Within r2SCAN on HSE06 geometries, the nitrogen-vacancy (NV) center in cubic diamond (C) (charge 0, spin 1/2, about Cs symmetry, nucleus: C with 3 C at 1.49 to 1.51 Å, with the most spin, mean of 2 alike) (remark: may be spin-contaminated; in a test radical the isotropic part was over 25% off the all-electron value) is found to have an isotropic ¹³C hyperfine coupling a of 260 MHz and an axial ¹³C hyperfine coupling b (A∥ = a + 2b) of 68.7 MHz.

Within r2SCAN on HSE06 geometries, substitutional Co on the Si site in 3C-SiC (3C polytype, charge -2, spin 3/2, about Td symmetry, nucleus: C with 4 Si at 1.87 to 1.90 Å, 3.61 Å from the atom with the most spin, mean of 12 alike) (remark: in a test radical the isotropic part was over 25% off the all-electron value) is found to have an isotropic ¹³C hyperfine coupling a of 0.17 MHz and an axial ¹³C hyperfine coupling b (A∥ = a + 2b) of 0.31 MHz.

Substitutional C on the Al site adjacent to an Al vacancy defect in alpha-Al2O3 (R-3c, No. 167) (charge +3, spin 5/2, about C1 symmetry, nucleus: C with 3 O at 1.28 to 1.29 Å, part of the defect, 6.87 Å from the atom with the most spin) was studied in HSE06, where its isotropic ¹³C hyperfine coupling a equals 0.01 MHz, its axial ¹³C hyperfine coupling b (A∥ = a + 2b) equals 0.20 MHz and its net spin on the atom (in its Voronoi cell) equals 0.000 electrons.